Simulation summary

At the transition-state theory on r2SCAN+rVV10 level, the reaction [C4H10N]* + Hf(NMe2)4 → NMe2* + [C4H10N]Hf(NMe2)3 (Hf(NMe2)4 = tetrakis(dimethylamido)hafnium) at a full inhibitor layer of butylamine (bound by BuNH2 → C4H10N* + ½ H2; 6.1 per nm²) on clean Cu(111) (1.48 nm² periodic slab, gas held at 10 Pa) (remark: not checked against measurements; a surface atom is drawn up, over an unknown barrier; an inhibitor lifts off the surface, over an unknown barrier; from a constrained structure, not a true saddle; includes a rearrangement of the surface; the top may be a constrained point on the way into the layer; with estimated vibrations) shows an Ea(from adsorbed state, 250 °C) in the Arrhenius rate law of 3.41 eV, a log10 of the frequency factor for reaction of the adsorbed molecule in s⁻¹ at 250 °C of 9.9, a log10 of the surface reaction rate constant relative to the adsorbed state, k in s⁻¹, T = 250 °C of -22.9 and a decadic logarithm of the reaction probability per incident molecule at 250 °C of -38.5. According to r2SCAN+rVV10, the band of the C-H stretch of CH3 bonded to N (the lower in wavenumber of 2 such; 2 modes per cell) at the reacting site after the step O-H* + SiMe2(NMe2)2 → O-SiMe(NMe2)2* + CH4 on amorphous SiO2 with 4.1 OH per nm² (1.5 nm² cell) (remark: not checked against measurements; one small patch, and a learned potential made the glass; the product may have lower forms) has a per-cell infrared absorption intensity for light polarized normal to the surface of 8.8 km/mol. At the HSE06 on r2SCAN geometries level, an O atom (bonded to 2 In and 1 Ga; to 2 In, 1 Ga and 1 Zn without the defect; 3.17 Å from the defect) at an O vacancy holding one H (charge +1; as H on metal; the missing O was bonded to 2 Ga and 1 Zn; nearest metals Zn at 2.0 Å, Ga at 2.5 Å, Ga at 3.3 Å, In at 3.6 Å and In at 3.7 Å) in amorphous InGaZnO4 with a low mass density of 4.75 g cm⁻³ (remark: such values missed their lab check; a learned potential made the glass; includes a lasting rearrangement of the glass) shows a ¹⁷O quadrupolar coupling constant C_Q of 4.53 MHz. According to r2SCAN+rVV10, the reaction Al-O + NH3 → Al-NH2 + H-O of one molecule with one Al-O bond in non-crystalline Al2O3 (average of 3 typical bonds) (remark: this method missed its lab check on reaction energies; a learned potential made the glass; the search is unsure in glasses with a metal; at some sites the attacked bond doesn't fully break) has a reaction energy ΔE referenced to the isolated molecule and the bare glass, negative if favorable of 1.98 eV. According to RPBE ΔSCF on r2SCAN+rVV10 geometries, an N atom (in C10H24N3W; bonded to C and W, and to Ru of the surface; one of 2 alike) of reacted W(NtBu)2(NMe2)2 (split into C10H24N3W (on Ru) and C2H6N (on Ru)) on clean Ru(0001) (θ = 0.63 nm⁻²) (remark: not checked against measurements; other products may be lower) has a core-level N 1s binding-energy shift (relative to N bonded to C and W in gaseous W(NtBu)2(NMe2)2, after adding the adsorbate-free surface's work function) of -0.06 eV. According to transition-state theory on optB88-vdW//r2SCAN+rVV10, the reaction O-H* + Ru(tmm)(CO)3 → O-Ru(CO)3(tmm·H)* (Ru(tmm)(CO)3 = tricarbonyl(trimethylenemethane)ruthenium) at a full inhibitor layer of acetic acid (bound by AcOH + OH* → C2H3O2* + H2O; 6.7 per nm²), less one molecule per cell, on a-HfO2 with an OH site density of 6.7 sites/nm² (1.19 nm² periodic slab, gas held at 10 Pa) (remark: not checked against measurements; a surface atom is drawn up, over an unknown barrier; an unconfirmed saddle; one patch of a glass that a learned potential made; with estimated vibrations) has a log10 of the surface reaction rate constant relative to the adsorbed state, k in s⁻¹, T = 250 °C of -1.6. According to hybrid DFT (HSE06), a complex of a substitutional boron impurity and a substitutional zinc impurity (B_Si–Zn_Si) in diamond cubic silicon (lowest-energy structure taken separately for each charge) (remark: the spin is unsure) has a hydrostatic strain-induced shift in formation energy for charge state q = 0 at ΔV/V = -1.5% of -75 meV, a hydrostatic strain-induced shift in formation energy for charge state q = 0 at ΔV/V = +1.5% of 59 meV, a strain-induced change in formation energy of the defect in charge state 0, most favourable orientation, (001) biaxial strain of +2% of -3 meV, a change in defect formation energy at -1% strain under uniaxial stress along [110] for charge state 0, most favorable orientation of -65 meV and a change in defect formation energy at +1% strain under uniaxial stress along [110] for charge state 0, most favorable orientation of -21 meV. According to HSE06 on r2SCAN geometries, an O atom (bonded to 2 In and 1 Ga; 3.21 Å from the defect) at an O vacancy (charge 0; the missing O was bonded to 3 In; nearest metals In at 2.0 Å, In at 2.1 Å, In at 2.3 Å, In at 2.9 Å and Zn at 3.2 Å) in amorphous phase of In-Ga-Zn-O with 10:1:1 cation stoichiometry (remark: such values missed their lab check; a learned potential made the glass; it may ionize in a larger cell; the sign means little, as η is near 1) has a ¹⁷O quadrupolar coupling constant C_Q of -4.52 MHz.